Simulation summary

Formula, Symmetry, Functional, Bulk modulus K [GPa]
InAl₂Co₃Ir₃Hf₃, "Imm2, #44", r²SCAN, 191
HgMg₄SeTe₄, "Imm2, #44", HSE, 39
RuKO₃, "R3̄m, #166", SevenNet-l3i5 (machine-learned potential), 65
CuLi₄NCl₂, "Immm, #71", PET-MAD-S 1.6+D3(BJ) (machine-learned potential), 42
Ag₅Pt₂Ni₂, "Immm, #71", EAM (force field), 138
Ta6Nb, R-3, SevenNet-0 (machine-learned potential), 194
Sc₂Y₃, "C2/c, #15", GGA-PBEsol, 47
MoTa₂Si₂, "P4/mbm, #127", GGA-PBEsol, 230
La3Rh4Ga2, C2/m, GGA-PBEsol, 103
Y3CoAl3Sn2, P-62m, GGA-PBEsol, 85
SnSi₂Ge₆C, "Cm, #8", MACE-MPA-0 (machine-learned potential), 66
V₃Mn₃Si₂, "Pn3̄m, #224", MACE-MPA-0 (machine-learned potential), 175
NaGe₆, "Cmcm, #63", GGA-PBEsol, 52
LaTlInBiSe4, P2/m, SOGGA11, 31
Zn₂OSe, "I4̄2d, #122", SevenNet-l3i5 (machine-learned potential), 85
SnAu₃Sb₂, "Fmmm, #69", GGA-PBEsol, 92
Ga5NP4, I-4, MACE-MPA-0+D3(BJ) (machine-learned potential), 86
NiAu4Cu2, I4/mmm, GGA-PBEsol, 159
SnGa₂Co₂, "P3̄m1, #164", HSE, 148
ZnCaCl₄, "I4₁/a, #88", SevenNet-0 (machine-learned potential), 34
TiAg₂MgS₄, "I4̄, #82", GGA-PBEsol, 66
ordered AlP₀.₈As₀.₂, "Cm, #8", GGA-PBEsol, 84
InZnPtZr, "F4̄3m, #216", GGA-PBEsol, 144
CrCuBaTe₃, "P2₁/m, #11", MACE-MPA-0 (machine-learned potential), 34